{"compound": "Ir(111), with a quarter layer of O in fcc hollows (2×2)", "system": "surface Ir atom (bonded to O and 9 Ir, and to I of the adsorbate; 1.2 Å below the adsorbate-free surface's top heavy atom; one of 2 alike) beside reacted SiH2I2 (split into HISi (on Ir and O), OH (with O from the slab, with no bond to the surface) and I (on Ir)), coverage 0.98 per nm²", "method": "r2SCAN on r2SCAN+rVV10 geometries", "remark": "other products may be lower", "Bader atomic charge q(Ir) in the electronic ground state [e]": 0.20, "final-state Bader charge of Ir, including the core-hole charge [e]": 0.04}